Computed values

| formula | symmetry | case | method | remark | result |
|---|---|---|---|---|---|
| Nb | #229 | Cr diffusing interstitially | PBEsol on r²SCAN geometries | not checked against measurements; activation energies built on it missed their lab check | Em (3D) 0.12 eV |
| Ir/1T-PtSe2 monolayer (single adatom) | - | - | HSE06+D3(BJ)//r²SCAN+rVV10 | the same calculation in r2SCAN+rVV10 missed its lab check on metal adatoms; the adatom is metastable, as it's lower once it enters or rearranges the surface | E_ads (vs. isolated atom, negative = bound) -3.443 eV |
| Si3H8 adsorbed on I-precovered (5.2 nm⁻²) Si-terminated NbSi2(10-12) | - | 1.53 nm² cell | r²SCAN+rVV10//rev-vdW-DF2 | the same calculation in rev-vdW-DF2 missed its lab check on clean surfaces; an adsorbed state may be short-lived | adsorption energy E_ads (negative = bound) -0.54 eV |
| aqueous In(OH)2(H2O)-AsH2 + HF reaction (In–As cleavage, InAs cluster model) | - | no further explicit waters, etchant at 1 mol/L, a path on which the metal first binds the new group | DLPNO-CCSD(T)/CBS//B3LYP-D4 plus ωB97M-V/SMD solvation | this method missed its lab check; in ωB97M-V/SMD it lies below a neighboring minimum, so is no barrier from that side; includes the metal's uptake of water; the metal may hold too few waters | free energy of the third transition state (In-As bond breaking) with respect to the isolated reactants at 25 °C 26.7 kJ/mol |
| gaseous Ru((CH3)3CNH)F4 | - | - | ωB97X-D3(BJ) | - | permanent electric dipole moment (μ) 5.93 D |
| CH3CH2I* dissociation to CH3CHI* + H* on Cl/Ru(0001) with 5.9 Cl atoms/nm² | - | 1.02 nm² cell | r²SCAN+rVV10//rev-vdW-DF2 | the same calculation in rev-vdW-DF2 missed its lab check on clean surfaces' barriers; the barrier may be too high, as the path starts above the reactants' lowest state; the clean surface's value is doubtful | ETS(covered) − ETS(clean), both relative to the gas phase 1.18 eV |
| gaseous RuClBr3 | - | name: tribromochlororuthenium | binary-encounter-Bethe (BEB) theory on G0W0 levels//ωB97X-D3(BJ) | not checked against measurements | ionization rate constant Kiz for Maxwellian electrons at Te = 2 eV 6.8e-16 m³/s; ionization rate constant Kiz for Maxwellian electrons at Te = 3 eV 5.5e-15 m³/s; ionization rate constant Kiz for Maxwellian electrons at Te = 5 eV 3.5e-14 m³/s; ionization rate constant Kiz for Maxwellian electrons at Te = 10 eV 1.7e-13 m³/s |
| the reaction Zr(CH3)CpCl2* → ZrCpCl2* + CH3* on Al-terminated D023-ZrAl3(110) | - | - | rev-vdW-DF2 | - | Zr–C distance in the transition state, breaking bond 3.31 Å; ν_imag of the transition state (magnitude, slab frozen) 57 cm⁻¹; transition-state net Bader charge of the adsorbate -1.12 e; ZPE correction to the forward barrier -0.01 eV |